According to HSE, aluminum on hafnium's site in a stack of monoclinic HfO$_2$(001) sandwiched between Ti$_3$AlC(001) electrodes (in m-HfO$_2$, 5.2 Å from the outermost atomic plane of the electrode at interface 1, coordinated by 7 O, 7.5×10¹³ cm⁻²) (remark: one site in one model; run without spin) has a stable charge state for E$_F$ at the electrode Fermi level of -1 e, a number of electrons transferred from the defect to the electrode (Bader) of -0.10, a distance from the Al atom to its nearest bonded neighbour, O of 1.85 Å and a Bader effective charge of the Al atom (negative = electrons gained) of 2.58 e.
According to HSE, interstitial oxygen in a monoclinic HfO$_2$(010) stack between Mo(110) electrodes (at a distance of 9.8 Å from the surface atomic plane of the electrode at interface 1, within monoclinic HfO$_2$, areal concentration 9.4×10¹³ cm⁻²) (remark: one site in one model; the defect moves or rebonds away from this site) has a stable charge state for E$_F$ at the electrode Fermi level of -2 e, a number of electrons transferred from the defect to the electrode (Bader) of -0.55, a distance from the O atom to its nearest bonded neighbour, Hf of 2.03 Å and a Bader effective charge of the O atom (negative = electrons gained) of -1.34 e.
At the LAK level, Al on Hf's site in a stack of monoclinic HfO2(010) between TiN(001) electrodes (8.5 Å from the electrode's outer plane at interface 1, in the monoclinic HfO2, at a site bonded to 7 O, 9.4×10¹³ per cm²) (remark: one site in one model) shows a stable charge state for E$_F$ at the electrode Fermi level of -1 e, a number of electrons transferred from the defect to the electrode (Bader) of -0.47 and a Bader effective charge of the Al atom (negative = electrons gained) of 2.60 e.
According to HSE, oxygen vacancy in TaN(001)/a-SiO$_2$/TaN(001) stack with 4.0 extra O atoms per nm² (site in the amorphous SiO$_2$ film with 2 Si bonds, 8.0 Å from the electrode's outermost plane at interface 2, 8.0×10¹³ cm⁻²) (remark: one site in one model) has a stable charge state for E$_F$ at the electrode Fermi level of 0.00 e and a shortest distance across the vacancy, Si-Si of 2.31 Å.